{"formula": "Ir_Co defect at a site 4.0 Å under the (0001) surface of ferromagnetically ordered Co", "xc": "rev-vdW-DF2", "Ir height above the topmost atoms of the clean surface [Å]": -3.93, "off-site relaxation distance of iridium [Å]": 0.04, "Ir–Co nearest-neighbour distance [Å]": 2.50, "Bader net atomic charge Q(Ir) [e]": -0.59, "Δm_tot of the slab [Bohr magnetons]": -0.9, "maximum host-atom displacement Δr_max [Å]": 0.08}
{"formula": "Ir in place of one W atom 1.2 Å below the Si-terminated tetragonal WSi2(112) surface", "xc": "rev-vdW-DF2", "Ir height above the topmost atoms of the clean surface [Å]": -1.41, "off-site relaxation distance of iridium [Å]": 0.20, "Ir–Si nearest-neighbour distance [Å]": 2.46, "Bader net atomic charge Q(Ir) [e]": -1.38, "maximum host-atom displacement Δr_max [Å]": 0.24}